DFT results

ruthenium in fcc copper at the (111)/(1̄1̄5)[11̄0] asymmetric tilt boundary (Σ = 9), replacing copper 1.4 Å from the grain-boundary plane, one solute atom for every 1.00 nm² by r2SCAN meta-GGA (remark: this method missed its lab check) → energy change on moving the solute from a substitutional site in bulk Cu to the segregation site -0.07 eV